{"compound": "ZrNi2Si2", "space_group": "P4/nmm", "system": "(100) surface, 5.7 Å film", "method": "OFR2", "work function Φ [eV]": 4.47}
{"compound": "Sr4Zn", "space_group": "I4/m", "system": "(101) surface, 14.9 Å film", "method": "PBEsol", "work function Φ [eV]": 2.53}
{"compound": "Bi3Au2", "space_group": "#194", "system": "(0001) surface plane, film 13.3 angstroms in thickness", "method": "LDA", "work function Φ [eV]": 4.24}
{"compound": "NiCo2VSi5", "space_group": "#156", "system": "(11-20) surface plane, film 5.6 angstroms in thickness", "method": "r2SCAN+rVV10", "remark": "doubtful: the cells may differ in a second way, such as a distortion that only some of them made, so their differences needn't come from the stated change", "work function Φ [eV]": 4.90}